First-principles data

- near-interfacial V_Ge center in a GeO2-on-Ge(001) stack, 8.4 Å into the Ge from interface 2, at a site bonded to 4 Ge: HSE (remark: one site in one model; this method missed its lab check) 73Ge isotropic hyperfine interaction at the main spin-bearing atom, charge state -3 -144.0 MHz